| Crystal | Case | Method | Remark | Result |
|---|---|---|---|---|
| Si3N4 (amorphous, surface F: 4.3 nm⁻², surface NH: 4.3 nm⁻²) | etch step (*N)2SiF2 + H(g) → (*N)SiHF2 + *N• (H• breaking the Si-N back bond, from the Si side; once the site has reacted with 1 HF), at a site with one Si that starts bonded to F at 1.58, F at 1.58, N at 1.72 and N at 1.74 Å, whose 1.74 Å bond breaks, 1.16 nm² cell | r2SCAN+rVV10 | its edge-sharing tetrahedra may be unusually reactive; one patch of a glass that a learned potential made; one site of one small amorphous model; the surface is metastable, as it has a lower form | highest occupied orbital energy ε_HOMO of the slab relative to E_vac (post-step, any volatile product removed) -6.31 eV; lowest unoccupied energy level of the slab relative to vacuum after the reaction step and removal of any gaseous product -5.60 eV; change in outward dipole moment per cell after the reaction step and removal of any gaseous product, relative to the surface before the step -0.03 e Å |
| α-cristobalite SiO2(101) with 4.9 single silanols per nm² | reaction O-GaMe2* + MeNH2 → O-GaMe(NHMe)* + CH4 (co-reactant's ligand exchange; following O-H* + GaMe3 → O-GaMe2* + CH4; the grafted Ga is bonded to one O and one OH of the surface), 1.63 nm² cell | r2SCAN+rVV10 | - | position of the slab's highest filled level on the vacuum scale following the reaction and release of any volatile product -5.92 eV; slab LUMO energy relative to vacuum after the reaction step (any gaseous product removed) -1.19 eV; change in outward dipole moment per cell from the pre-reaction to the post-reaction surface (any gaseous product removed) 0.39 e Å |
| Ge(110):H (1 H per top Ge) | etch step (*Ge)(*GeH)2GeH + H2(g) → (*GeH)2GeH2 + *GeH (H2 breaking the Ge-Ge back bond), 1.36 nm² cell | r2SCAN+rVV10 | its k-points omit Γ, so the gap may be too wide | E_HOMO (slab, before reaction, vs. vacuum) -4.97 eV; lowest unoccupied level of the slab relative to the vacuum level before reaction -2.84 eV |
| α-Al2O3(0001) bearing 15.3 bridging OH per nm² (hydroxylated) | reaction O-SiH3* + H2O → O-SiH2(OH)* + H2 (co-reactant's ligand exchange; following O-H* + SiH3(NiPr2) → O-SiH3* + HNiPr2; the grafted Si is bonded to one O of the surface), 1.37 nm² cell | r2SCAN+rVV10 | - | position of the slab's highest filled level on the vacuum scale following the reaction and release of any volatile product -6.10 eV; slab LUMO energy relative to vacuum after the reaction step (any gaseous product removed) -0.84 eV; change in outward dipole moment per cell from the pre-reaction to the post-reaction surface (any gaseous product removed) -0.21 e Å |
| clean AlN(0001)-(2×2) surface with Al adatoms | reaction NH2N(CH3)2(g) → NH2* + N(CH3)2* (dissociative adsorption; NH2 goes to the Al rest atom and N(CH3)2 to the Al adatom) at an adatom and the nearest rest atom (bare Al and bare Al), 1.00 nm² cell | r2SCAN+rVV10 | its k-points omit Γ, so the gap may be too wide | pre-reaction HOMO level of the slab relative to E_vac -4.51 eV; slab LUMO energy relative to vacuum before the reaction step -3.00 eV |
| Si(100) p(2×2) with buckled dimers and no adsorbates | reaction SiH2(NHtBu)2 → SiH2(NHtBu)* + NHtBu* (dissociative adsorption), 1.18 nm² cell | r2SCAN+rVV10 | its k-points omit Γ, so the gap may be too wide | pre-reaction HOMO level of the slab relative to E_vac -5.35 eV; slab LUMO energy relative to vacuum before the reaction step -4.91 eV |
| bare (0001) face of hexagonal-phase La2O3 | etch step COF2(g) → COF (on 1 La and 1 O) + F (on 3 La), with the surface's La-O formed (COF2 breaking its C-F bond), 1.20 nm² cell | r2SCAN+rVV10 | - | E_HOMO (slab, before reaction, vs. vacuum) -5.80 eV; lowest unoccupied level of the slab relative to the vacuum level before reaction -1.34 eV; change in outward dipole moment per cell from the initial surface to the adsorbed products -0.33 e Å |
| Si0.5Ge0.5(100)-(2×1), with one F on each dimer atom | etch step F2(g) → F (on a further Si and a further Ge) + F (on a further Si), with the surface's Si-Ge parted (the first reaction of F2 near the Si-Ge dimer bond of (*GeF)(*Si)2SiF), near the site: one Ge that starts bonded to F at 1.75, Si at 2.40, Si at 2.47 and Ge at 2.44 Å, 1.22 nm² cell | r2SCAN+rVV10 | its k-points omit Γ, so the gap may be too wide; one random arrangement of the alloy | E_HOMO (slab, before reaction, vs. vacuum) -7.05 eV; lowest unoccupied level of the slab relative to the vacuum level before reaction -5.64 eV |